{"formula": "β-Si3N4", "sg": "P63/m", "case": "interstitial Ta, charge -2, spin 1/2, about C1 symmetry, nucleus: N with 3 Si at 1.70 to 1.82 Å, 3.25 Å from the atom with the most spin", "xc": "PBEsol on HSE06 geometries", "remark": "a lower, rearranged state exists", "a_iso(¹⁴N) [MHz]": 5.50, "b(¹⁴N) in A∥ = a + 2b [MHz]": 0.82, "e²Qq/h (¹⁴N) [MHz]": -1.90, "net spin within the atom's Voronoi cell [electrons]": 0.028}
{"formula": "wurtzite gallium mononitride", "case": "P-F pair (P_N–F_i), charge 0, spin 1/2, about Cs symmetry, nucleus: N with 4 Ga at 1.93 to 1.98 Å, 3.19 Å from the atom with the most spin", "xc": "DD-PBE0 on HSE06 geometries", "remark": "this charge is never the stable one", "a_iso(¹⁴N) [MHz]": 13.8, "b(¹⁴N) in A∥ = a + 2b [MHz]": 4.81, "net spin within the atom's Voronoi cell [electrons]": 0.092}
{"formula": "Si2N2O", "sg": "Cmc21", "case": "Fe on Si's site, charge -2, spin 2, about C1 symmetry, nucleus: N with 2 Si at 1.64 Å and 1 Fe at 1.98 Å, 1.98 Å from the atom with the most spin, mean of 2 alike", "xc": "DD-PBE0 on HSE06 geometries", "a_iso(¹⁴N) [MHz]": 2.54, "b(¹⁴N) in A∥ = a + 2b [MHz]": 0.54, "e²Qq/h (¹⁴N) [MHz]": 1.26, "net spin within the atom's Voronoi cell [electrons]": 0.057}
{"formula": "wurtzite aluminium nitride", "sg": "P63mc, hexagonal", "case": "Si atom occupying a N lattice site (Si_N), charge +1, spin 1, about Cs symmetry, nucleus: N with 4 Al at 1.86 to 1.89 Å, 3.05 Å from the atom with the most spin", "xc": "DD-PBE0 on HSE06 geometries", "a_iso(¹⁴N) [MHz]": 4.31, "b(¹⁴N) in A∥ = a + 2b [MHz]": 1.41, "net spin within the atom's Voronoi cell [electrons]": 0.051}
{"formula": "α-quartz silicon(IV) oxide", "sg": "P3221, trigonal", "case": "N-Cu pair (N_O–Cu_i), charge +2, spin 1, about C1 symmetry, nucleus: N with 2 Si at 1.76 to 1.77 Å and 1 Cu at 1.85 Å, part of the defect and with the most spin", "xc": "r²SCAN on HSE06 geometries", "remark": "in a test radical the isotropic part was over 25% off the all-electron value", "a_iso(¹⁴N) [MHz]": 33.4, "b(¹⁴N) in A∥ = a + 2b [MHz]": 16.8}
{"formula": "cubic boron nitride", "case": "boron–nitrogen divacancy (V_B–V_N), charge +1, spin 1/2, about Cs symmetry, nucleus: N with 4 B at 1.56 to 1.58 Å, 2.44 Å from the atom with the most spin, mean of 2 alike", "xc": "PBEsol on HSE06 geometries", "a_iso(¹⁴N) [MHz]": 5.43, "b(¹⁴N) in A∥ = a + 2b [MHz]": 2.21, "e²Qq/h (¹⁴N) [MHz]": 0.17, "net spin within the atom's Voronoi cell [electrons]": 0.035}